Y3AlO6 (Cmc2_1), substitutional Cd impurity at the Al site, 1 in 4 by DFT-r2SCAN → M_tot per cell 1 μ_B, maximum spin magnetic moment on a single atom 0.482 μ_B
NdIrP (I41md), (110) surface, 4.3 Å film by DFT-PBEsol → electron work function 3.22 eV
(010)-oriented ordered In1.5Al0.5NAs surface (Cm), 9.1 Å film by r²SCAN+rVV10 (remark: doubtful: it includes the strain energy of another functional's geometry) → surface formation energy 0.50 J m-2
(0001)-oriented Nb3W4 surface (R-3m), 12.9 Å film by PET-MAD-S 1.6 (machine-learned potential) → surface formation energy 3.18 J m-2
Ca2RhN2 (I4/mmm), neutral H interstitial, 25-atom cell by DFT-HSE06 → DOS near EF (about ±0.4 eV) 0.444 states/eV per atom
MgZr6Bi2 (P-62m) by DFT-PBEsol → DOS near EF (about ±0.2 eV) 0.705 states/eV per atom, Voigt–Reuss–Hill shear modulus 43.81 GPa, modulus of elasticity (Hill average) 114.9 GPa, c11 163.3 GPa, c12 77.93 GPa, c13 80.61 GPa
LaNiAuSn2 (Cmme), substitutional As impurity at the Sn site (5-fold site), 1 in 12 by DFT-HSE06 → DOS near EF (about ±0.4 eV) 0.317 states/eV per atom
Rb13Ba2Au5Br10 (I4), far pair by DFT-r2SCAN (remark: doubtful: the reference from which the result counts may be unsound) → binding energy Eb of the defect pair (negative for attraction) 0.596 eV
TaB2 (P-3m1), substitutional Mg impurity at the Ta site, 1 in 18 by DFT-HSE06 → DOS near EF (about ±0.4 eV) 0.258 states/eV per atom
alpha-Na2UO4, substitutional N impurity at the O site (5-fold site), 3.12% N by DFT-HSE06 (remark: doubtful) → calculated maximum bandgap in the neighbourhood of the Fermi energy 1.942 eV
Ti2WRu6Al3 (P-3m1) by DFT-r2SCAN → DOS near EF (about ±0.4 eV) 0.490 states/eV per atom
(11-20)-oriented Ti4SiC2Sb surface (P-6m2), 7.8 Å film by optPBE-vdW → electron work function 4.01 eV
Sc3RuAl3Sn2 (P-62m) by HISS → calculated band gap 0.00 eV
CaMnGe2O7 (C2), neutral vacancy on the O sublattice (site 2 of 4), 33-atom cell by TASK → M_tot per cell 9 μ_B, maximum spin magnetic moment on a single atom 3.778 μ_B
Ca2Au3Zn4Al (P-4m2) by SCAN+rVV10 → DOS near EF (about ±0.4 eV) 0.388 states/eV per atom
(100)-oriented CsCaBr3 surface (Cmcm), 8.6 Å film by HSE12s → EA 2.14 eV
LiRhZn (Pm) by DFT-r2SCAN → atomic volume 13.0 Å^3/atom
Au8InSn2 (C2/m) by vdW-DF3-opt1 → DOS near EF (about ±0.4 eV) 0.343 states/eV per atom
D019 Ti3Sn (P6_3/mmc) by rMS-RPBEl → DOS near EF (about ±0.4 eV) 1.147 states/eV per atom
Mn2Fe3Ni7 (F222), substitutional Pt impurity at the Ni site (site 3 of 5), 14.3% Pt by DFT (LDA) → DOS near EF (about ±0.4 eV) 1.300 states/eV per atom, DOS spin polarization near EF -19.35 %, M_tot per cell 18.16 μ_B, maximum spin magnetic moment on a single atom 2.948 μ_B
MnPd2Pt2Zn3 (Pmmm) by DFT (LDA) (remark: doubtful: it includes the strain energy of another functional's geometry) → heat of formation -0.41 eV per atom
TiVC2 (P6_3/mmc) by DFT-PBEsol → calculated band gap 0.00 eV
Ta2NbV2N5 (P3m1), neutral Nb-on-Ta antisite (site 2 of 2), 40-atom cell by DFT-r2SCAN → DOS near EF (about ±0.4 eV) 0.121 states/eV per atom
ordered Ta0.5Nb0.5As0.5P0.5 (Cc), neutral vacancy on the Ta sublattice (site 2 of 2), 32-atom cell by DFT-r2SCAN → average outward displacement of the defect's nearest neighbors -0.031 Å, displacement d_max of the most displaced host atom 0.105 Å
Y2Pt2In3 (C2/m), neutral Pt vacancy, 28-atom cell by DFT-PBEsol → DOS near EF (about ±0.4 eV) 0.618 states/eV per atom
Gd2Ge2O7 (C2/m) by DFT-HSE06 → net magnetic moment μ 1.27 Bohr magnetons per atom
ordered MoSe0.5Te1.5 (Pm), 2D sheet, 3 layers by rVV10 → cleaving energy 0.44 J m-2
MgYPt2, (110) film, about 7 Å thick, with Al for the outermost Mg by DFT-r2SCAN → calculated band gap 0.00 eV
GaSe (P-6m2), substitutional Au impurity at the Se site (site 2 of 2), 1 in 16 by r²SCAN+D3(BJ) → a 3.763 Å, c-axis length 15.79 Å, ⟨d⟩ from the doped site to its 3 NNs 2.506 Å, atomic volume change ΔΩ/Ω0 -1.376 %
Bi3Te2Se2 (C2/m), substitutional Br impurity at the Se site, 25% Br by MS-B86bl → DOS near EF (about ±0.4 eV) 0.412 states/eV per atom
LaFeCoB2 (I-4m2), neutral vacancy on the La sublattice, 25-atom cell, from the pure elements by PET-OMat-S (machine-learned potential) → defect formation energy 3.13 eV
CdI2 (P-3m1), 2D sheet, 4 layers by mBEEF → calculated band gap 2.91 eV; vs observed: bulk CdI2 (phase not stated): band gap = 3.1 eV (bulk)